Calculated properties

[r2SCAN meta-GGA] Sc₇In₂B₁₀Bi (P3m1): formation energy from the elements = -0.73 eV atom⁻¹
[r2SCAN meta-GGA] K₂BaGe₄B₁₄N₁₄(001) (P1): surface energy = 0.04 J m-2